First-principles data

## the gas-phase dissociation CClBrI → CClI + Br
ωB97M-V//ωB97X-D3(BJ) results
remark: not checked against measurements
bond cleavage energy at 0 K: 2.30 eV

## clean Cu(111), reaction Hf(NMe2)4 → C8H23HfN4* + H* (by C-H scission; Hf(NMe2)4 = tetrakis(dimethylamido)hafnium) at a full inhibitor layer of HCOOH (bound by HCOOH → CHO2* + ½ H2; 6.7 per nm²), less one molecule per cell,, supercell area of 1.48 nm²
r2SCAN+rVV10 results
remark: not checked against measurements; the inhibitors move aside, over an unknown barrier
reaction energy from the separated reactants to the adsorbed products: -1.83 eV

## beta-silicon nitride in P6$_{3}$/m, phosphorus-on-nitrogen substitution ($\mathrm{P_{N}}$), charge -1, spin 1/2, on the N site with 3 Si at a mean 1.74 Å, about C1 symmetry, nucleus: N with 3 Si at 1.70 to 1.75 Å, 1.75 Å from the atom with the most spin
r2SCAN on HSE06 geometries results
remark: this charge is never the stable one; in a test radical the isotropic part was over 25% off the all-electron value
isotropic ¹⁴N hfcc: 81.8 MHz
axial part b of the ¹⁴N hyperfine interaction (A∥ = a$_{iso}$ + 2b): 3.49 MHz

## monoclinic zirconia, interstitial nitrogen atom ($\mathrm{N_{i}}$), charge +2, spin 1/2, about C1 symmetry, nucleus: O with 4 Zr at 2.10 to 2.27 Å, 2.46 Å from the atom with the most spin
HSE06 hybrid DFT results
isotropic hyperfine parameter a for ¹⁷O: -12.5 MHz
¹⁷O axial hyperfine parameter b with A∥ = a + 2b: -3.40 MHz
nuclear quadrupole coupling constant of ¹⁷O: -1.09 MHz
electric field gradient asymmetry parameter: 0.45
N↑ − N↓ in the atom's Voronoi cell: 0.019 electrons
l = 0 projected spin population in the atom's PAW sphere: 0.002 electrons

## bare AlN(10-10), reaction Si (adatom) + Al (top layer) → Si (top layer) + Al (adatom) (an adatom's exchange into the top layer), surface supercell of 1.23 nm²
HSE06-D3(BJ)//r2SCAN+rVV10 results
remark: not checked against measurements
E$_{rxn}$: 0.12 eV

## (0001) face of low quartz (α-SiO$_{2}$), terminated by geminal silanols at 9.7 per nm², Cl atom (bonded to Hf; one of 4 alike) of intact adsorbed HfCl4, adsorbate coverage of 0.70 per nm²
PBEsol ΔSCF on r2SCAN+rVV10 geometries results
remark: its lab check passed, but had no case like this
E$_{B}$(Cl 2p3/2) (adsorbate-free surface E$_{vac}$ = 0, calibrated to one experimental line): 204.19 eV

## InGaZnO$_{4}$ in a low-density amorphous state at 4.75 g/cm³, O atom (neighbours Zn at 1.80 Å (which has 3 O), Zn at 1.84 Å (3 O), In at 2.13 Å (6 O); 3.55 Å from the defect) at an O vacancy holding one H (charge +1; as H on metal; the missing O was bonded to 2 In and 1 Zn; nearest metals In at 1.7 Å, In at 2.4 Å, Ga at 3.1 Å, Zn at 3.3 Å and In at 3.6 Å)
HSE06 ΔSCF on r2SCAN geometries results
remark: not checked against measurements; a learned potential made the glass; without the cell's charged background, about 0.2 eV higher per unit of positive charge
E$_{B}$(O 1s) − ⟨E$_{B}$(O 1s, defect-free film)⟩: 0.08 eV

## the rock-salt ZrN(001) / hcp Ru(0001) junction, listed from the bottom up, matched at 3:5 surface cells, strained by up to 1.1%, each crystal's close-packed rows turned from the last one's by 14°
r2SCAN + Landauer transport results
remark: this method missed its lab check on sharp joins of pure metals; an idealized interface
RA product: 2.22 fΩ m²
⟨R⟩ for electrons incident from the bottom ZrN: 68.3 %
R̄ (incident from top Ru): 80.2 %
Landauer–Büttiker conductance per unit area: 0.3345 ×10¹⁵ S/m²

## bare Co(0001), ordered monolayer of the amine C12H27N (R-NH2 → RNH2*, R = dodecyl), 3.81 molecules per nm², 1 per cell
BEEF-vdW on rev-vdW-DF2 geometries results
remark: this kind of calculation missed its lab check; such changes were mostly too negative
work function shift ΔΦ on coating: -2.52 eV

## gaseous CHBrI2, name: bromodiiodomethane
B2GP-PLYP-D3(BJ)//ωB97X-D3(BJ) results
ionisation energy (vertical): 9.20 eV

## amorphous multicomponent oxide with In, Ga and Zn cations in a mole ratio of 1:2:1, Ga atom (bonded to 4 O; 2.89 Å from the defect) at interstitial H (charge +1; as a hydroxyl; nearest metals Ga at 2.3 Å, Zn at 2.4 Å, Ga at 2.5 Å, Zn at 2.7 Å and Ga at 2.9 Å)
LAK on r2SCAN geometries results
remark: such values missed their lab check; a learned potential made the glass
⁷¹Ga NMR quadrupolar coupling parameter C_Q: 32.0 MHz

## TiO$_{2}$ (anatase, 8 f.u.) with Y on 2 of the Ti sites and Cl on 2 of the O sites, most stable of the configurations tested, unstressed P-1 structure
r2SCAN+rVV10 results
remark: not checked against measurements; functionals give different forms of the anatase cell
O weight at the valence band maximum (VBM): 0.94
Ti contribution to the conduction band minimum: 0.96

## bilayer H-MoTe$_{2}$ with 3R-type AbA BcB stacking, -2% equibiaxial strain, bottom-up stacking notation, uppercase anions
HSE06-D3(BJ) on r2SCAN+rVV10 geometries results
remark: not checked against measurements
electrostatic potential step Δφ across the slab (vacuum above minus below): -41.7 mV

## isolated neutral N–S atom pair, zero of energy at infinitely separated atoms, lowest electronic state obtained
scalar-relativistic r2SCAN results
remark: not checked against measurements
V(r = 0.8 Å): 67.18 eV
V(r = 0.9 Å): 35.01 eV
V(r = 1 Å): 16.09 eV
V(r = 1.1 Å): 5.360 eV
V(r = 1.2 Å): -0.473 eV
V(r = 1.3 Å): -3.413 eV

## freestanding (101)-oriented HfO$_{2}$ thin film 8 cation layers thick, cut from the ferroelectric orthorhombic Pca2_1 phase, polarization along c, 1 F⁻ adsorbed on the positive surface and 1 H⁺ on the negative surface per 36 Å² cell
r2SCAN+rVV10 results
remark: not checked against measurements
mean cation q$_{Bader}$ (cation layer 7 from the +P face): 2.66 e
mean cation q$_{Bader}$ (cation layer 8 from the +P face): 2.60 e

## reaction Al(CH3CH(CH2)CH3)2(dmap)* → Al(CH3CH(CH2)CH3)(dmap)* + CH3CH(CH2)CH3* on Al/Ni-terminated NiAl(110), dmap: 1-dimethylamino-2-propoxide
RPBE//rev-vdW-DF2 results
remark: this method puts whole depositions too far uphill
reaction energy relative to isolated adsorbed species, without coadsorbate interactions: -0.20 eV